Calculated properties

According to LC-ωPBE-D3(BJ)/SMD//B3LYP-D4, aqueous-phase Si–N bond breaking by HF in silicon nitride modeled by the Si(NH2)2F-NH2 cluster (3 further explicit waters, etchant at 1 mol/L, associative path) (remark: this method missed its lab check) has a Gibbs free energy of the reactant complex relative to the separated reactants at 25 °C of 10.0 kJ mol⁻¹, a Gibbs energy of activation Δ‡G for TS1 measured from the isolated reactants (formation of the Si-F bond, 25 °C) of 19.1 kJ mol⁻¹, a free energy of intermediate 1 (adduct) at 25 °C with respect to the separated reactants of -43.9 kJ mol⁻¹, a ΔG of the second intermediate vs. separated reactants (adduct, 25 °C) of -44.8 kJ mol⁻¹, a Gibbs free energy of TS2 (Si–N bond cleavage) relative to the separated reactants at 25 °C of -13.0 kJ mol⁻¹ and a Gibbs free energy of the product complex relative to the separated reactants at 25 °C of -126.8 kJ mol⁻¹.

At the ωB97M-V/C-PCM//B3LYP-D4 level, the aqueous oxidation of the Si-C bond of Si(OH)3-CH2SiH3 (a cluster model of SiC or SiCO) by H2SO5 (3 further explicit waters, etchant at 1 mol/L, its parts already together, multistep oxidation) (remark: this method missed its lab check) shows a Gibbs free energy of the reactant complex relative to the separated reactants at 25 °C of 9.2 kJ mol⁻¹, a G_rel of the 1st TS (Si–O formation with 2-fold H transfer, 25 °C, separated reactants as reference) of 57.1 kJ mol⁻¹, a ΔGIM relative to the sum of the isolated reactants (adduct intermediate, T = 25 °C) of 59.7 kJ mol⁻¹ and a Gibbs free energy of the product complex relative to the separated reactants at 25 °C of -312.3 kJ mol⁻¹.

According to DLPNO-CCSD(T)/CBS//B3LYP-D4 plus ωB97M-V/SMD solvation, the aqueous cleavage of the Ga-P bond of Ga(OH)2(H2O)-PH2 (a cluster model of GaP) by water (1 further explicit water, in pure water, hydrolysis) (remark: this method missed its lab check; includes the metal's uptake of water; the metal may hold too few waters) has a Gibbs free energy of the reactant complex relative to the separated reactants at 25 °C of 6.7 kJ mol⁻¹, a Gibbs energy of the first transition state relative to the separated reactants (3 H transfers, 25 °C) of 81.2 kJ/mol, a free-energy change at 25 °C from the separated reactants to the intermediate with the bond unbroken and no new group besides water on the metal of 21.5 kJ mol⁻¹, a Gibbs energy of the second transition state relative to the separated reactants (Ga-O forms and Ga-P breaks, 25 °C) of 62.2 kJ/mol and a Gibbs free energy of the product complex relative to the separated reactants at 25 °C of 7.8 kJ mol⁻¹.

According to ωB97M-V/C-PCM//B3LYP-D4, Ge–Si bond oxidation by peracetic acid in water (GeH(GeH3)2–SiH3 cluster model of SiGe) (3 further explicit waters, etchant at 1 mol/L, one-step oxidation) (remark: this method missed its lab check) has a Gibbs free energy of the reactant complex relative to the separated reactants at 25 °C of 37.5 kJ mol⁻¹, a Gibbs energy of the transition state relative to the separated reactants (Ge-O forms, Si-O forms, Ge-Si breaks, O-O breaks and 4 H transfers, 25 °C) of 122.5 kJ/mol and a Gibbs free energy of the product complex relative to the separated reactants at 25 °C of -385.3 kJ mol⁻¹.

According to ωB97M-V/C-PCM//B3LYP-D4, the aqueous cleavage of the Si-Si bond of SiF-Si across the dimer of a nine-atom cage cut from Si(100) and capped with H (a cluster model of silicon) by water (3 further explicit waters, in pure water, direct path with no adduct) (remark: this method missed its lab check) has a Gibbs free energy of the reactant complex relative to the separated reactants at 25 °C of 30.2 kJ mol⁻¹, a first-step activation free energy measured from the separated reactants (Si–O formation with Si–Si scission and H transfer, 25 °C) of 99.8 kJ mol⁻¹, an intermediate free energy referenced to the free reactants (bond broken, entering group bonded to the centre, 25 °C) of 70.8 kJ mol⁻¹, a Gibbs free energy of TS2 (2 H transfers) relative to the separated reactants at 25 °C of 75.5 kJ mol⁻¹ and a Gibbs free energy of the product complex relative to the separated reactants at 25 °C of -76.7 kJ mol⁻¹.

According to LC-ωPBE-D3(BJ)/SMD//B3LYP-D4, the aqueous cleavage of the Ge-O bond of Ge(OH)3-OSiH3 (a cluster model of SiGe's oxide) by HO2⁻ (keeping its O-O bond) (3 further explicit waters, etchant at 1 mol/L, associative path) (remark: this method missed its lab check) has a Gibbs free energy of the reactant complex relative to the separated reactants at 25 °C of -2.2 kJ mol⁻¹, a Gibbs energy of activation Δ‡G for TS1 measured from the isolated reactants (formation of the Ge-O bond, 25 °C) of 21.9 kJ mol⁻¹, a ΔGIM relative to the sum of the isolated reactants (adduct intermediate, T = 25 °C) of -14.3 kJ mol⁻¹, a Gibbs free energy of TS2 (Ge–O bond cleavage) relative to the separated reactants at 25 °C of 28.9 kJ mol⁻¹ and a Gibbs free energy of the product complex relative to the separated reactants at 25 °C of 4.4 kJ mol⁻¹.

At the r2SCAN-D4/SMD//B3LYP-D4 level, the aqueous cleavage of the Ge-N bond of Ge(OH)3-NHGeH3 (a cluster model of germanium oxynitride) by F⁻ (3 further explicit waters, etchant at 1 mol/L, associative path) (remark: this method missed its lab check) shows a Gibbs free energy of the reactant complex relative to the separated reactants at 25 °C of 10.8 kJ mol⁻¹, a Gibbs energy of activation Δ‡G for TS1 measured from the isolated reactants (formation of the Ge-F bond, 25 °C) of 24.4 kJ mol⁻¹, a free energy of intermediate 1 (adduct) at 25 °C with respect to the separated reactants of 8.3 kJ mol⁻¹, a Gibbs free energy change from the isolated reactants to the second transition state (hydrogen transfer) at 25 °C of 27.9 kJ mol⁻¹, a ΔG of the second intermediate vs. separated reactants (adduct, 25 °C) of 27.6 kJ mol⁻¹ and a ΔG(INT3, adduct) vs. separated reactants at 25 °C of 18.7 kJ mol⁻¹.

At the ωB97M-V/C-PCM//B3LYP-D4 level, the aqueous oxidation of the Si-H bond of Si(OH)-H on an edge of a ten-atom cage cut from silicon and capped with H, as on a (100) face (a cluster model of silicon) by H2O2 (3 further explicit waters, etchant at 1 mol/L, multistep oxidation) (remark: this method missed its lab check) shows a Gibbs free energy of the reactant complex relative to the separated reactants at 25 °C of 27.2 kJ mol⁻¹, a ΔGIM relative to the sum of the isolated reactants (adduct intermediate, T = 25 °C) of 79.8 kJ mol⁻¹, a Gibbs free energy change from the separate reactants to transition state 2 (O–H bond formation, Si–H and O–O bond rupture, H transfer) at 25 °C of 126.6 kJ mol⁻¹ and a Gibbs free energy of the product complex relative to the separated reactants at 25 °C of -422.1 kJ mol⁻¹.